First-principles data

formula & symmetry & system & method & rigid separation energy (at a rigid opening of 2.2 Å) [J/m²] & rigid separation energy (rigidly separated, far apart) [J/m²] \\
\hline
tetragonal moly disilicide & No. 139 & (001) cleavage through a layer of substitutional Re on Mo sites, C11b, Re areal density 2.44 atoms/nm², i.e. 1 per 4 primitive cells of the cleavage plane, no net charge, cleavage between layers separated by 1.33 Å, symmetric Si termination & r2SCAN meta-GGA & 4.632 & 4.971 \\